Simulation summary

[MS1] InAl5As6 (R3, rhombohedral), neutral Va(As) (site 4 of 4), 24-atom supercell, elemental reference states (remark: doubtful: it includes the strain energy of another functional's geometry): ΔE_f = 3.80 eV
[HSE03] TaWMo14 (P4/mmm): density of electronic states g(E) within roughly 0.4 eV on either side of the Fermi level = 0.450 states/eV per atom